At the r²SCAN+U level, BaMoOF4 (space group Pbcm) shows an elastic constant (C11) of 43.5 GPa, an elastic constant (C12) of 41.2 GPa, an elastic constant (C13) of 34.6 GPa, an elastic constant (C22) of 127 GPa, an elastic constant (C23) of 39.2 GPa and an elastic constant (C33) of 112 GPa. At the DFT-r2SCAN level, Sr2Au4In3Bi (space group P-4m2) shows a resistivity times mean free path along worst axis of 40.8 ×10⁻¹⁶ Ω m². At the r²SCAN+rVV10 shifted to the HSE06 gap level, C8H18Si2 (space group P21/c) shows a refractive index at long wavelengths of 1.59, an electronic permittivity of 2.54, a refractive index at 589 nm of 1.61, a birefringence at long wavelengths of 0.104, a birefringence at 589 nm of 0.118 and a Abbe number of 41. According to DFT-r2SCAN, Ba4(CN2)N2 (space group Pnma) has a field gradient Vzz (C) of -3.74 ×10²¹ V/m² and a field gradient's asymmetry (C) of 0.01. According to DFT-r2SCAN, Zr6PtGe2 (space group P-62m) has a permittivity at 633 nm (ε1) of -2.6 and a permittivity at 633 nm (ε2) of 22. At the DFT-r2SCAN level, Sr3NiIn3 (space group C2/m) shows a volume of 30.6 Å³ per atom. At the DFT-r2SCAN level, YAu8Al2 (space group C2/m) shows a states at the Fermi level per eV per atom of its element (Y 4d) of 0.52, a states at the Fermi level per eV per atom of its element (Au 5d) of 0.068 and a states at the Fermi level per eV per atom of its element (Al 3p) of 0.35. According to r²SCAN+U, MgMn3O7 (space group R-3) has a volume of 10.8 Å³ per atom.